transition state of the gas-phase protolysis NiCp2 + PH3 → Ni(PH2)Cp + CpH, triplet PES / ωB97X-D3(BJ) / r_Ni–C (breaking bond) 2.41 angstrom / MBO of the breaking Ni–C bond 0.64 / r_H–P (breaking bond) 1.77 angstrom / MBO of the breaking H–P bond 0.42 / d(Ni–P) of the forming bond 2.27 angstrom / Mayer bond order (MBO) of the Ni–P bond being formed 0.81